First-principles data

At the revPBE0 level, SnHf₂SiO₈ (Cmm2) shows a calculated minimum direct band gap of 5.508 eV.